Computed values

Task: estimate the LDA+U result for VF2Cl2 (P2/c) (at 1.5 GPa).
Answer: largest spin moment on one atom 1.010 μB

Task: estimate the r2SCAN+rVV10 result for ilmenite-type MnNiO₃ (-2% equibiaxial strain in (0001)).
Answer: largest spin moment on one atom 2.502 μB
In the lab, unstrained MnNiO3 (R-3) shows an ordered moment of 2.2 μB (for Mn, neutron diffraction).

Q: What does HSE06 give for Mo1 Se3 Te1 V1 (P3m1)?
A: The largest spin moment on one atom is 1.314 μB.

Task: estimate the PBEsol result for Ba2 O9 V3 (P2₁) (+2.25% [001] uniaxial strain).
Answer: largest spin moment on one atom 0.716 μB, energy relative to the unstrained cell 2.115 meV/atom and uniaxial stress, positive in tension 2.123 GPa